DFT results

Q: What does r²SCAN give for V_{P} in zinc-blende GaP (space group F-43m, #216) (charge state -3) (remark: such values missed their lab check, which had only other elements; metastable, as the same atoms form a lower defect; one k-point can split like atoms by about 0.3 eV)?
A: The Ga 2p BE shift vs. the defect-free crystal in the initial-state approximation (single atom 1.8 Å from the defect centre, 3rd highest in value of 3 environments at this distance) is -1.03 eV, the initial-state Ga 2p core-level binding-energy shift relative to the perfect crystal, averaged over 2 atoms 1.8 Å from the defect center (2nd highest value among 3 site types at that distance) is -0.95 eV, the initial-state Ga 2p ΔBE referenced to the defect-free host (1 atom, distance to defect center 1.8 Å, algebraic maximum over 3 nonequivalent sites at that distance) is -0.84 eV, the initial-state P 2p core-level binding energy shift relative to the pristine crystal, averaged over 6 atoms at 3.7 Å from the defect center (lower value of 2 inequivalent site types at that distance) is -0.93 eV, the P 2p BE(defective) − BE(pristine), initial state only, 2-atom mean for the higher-valued of 2 kinds of site at 3.7 Å from the defect centre is -0.89 eV and the ΔEB(P 2p) relative to the perfect crystal (initial state, mean of 4 atoms 3.9 Å from the defect centre) is -1.05 eV.